LDA run on monoclinic Lu4Te3S2O2 (C2) (remark: doubtful: it includes the strain energy of another functional's geometry) finished: Lu4Te3S4–Lu4Te3O4 mixing energy (C2/m endmembers as reference) = 141.1 meV atom⁻¹
MACE-MPA-0 (machine-learned potential) run on monoclinic Lu4Te3S3O (C2) (remark: doubtful: the cell and its end members may not have kept one structure) finished: Lu4Te3S4–Lu4Te3O4 mixing energy (C2/m endmembers as reference) = 86.16 meV atom⁻¹